Computed values

r2SCAN predicts that Ba4GeSiO4 in Pmn21 has a V/N of 22.8 Å³/atom. r2SCAN gives Ba$_{5}$PdCdPb in Fmmm, No. 69 a V/N of 41.2 Å³/atom.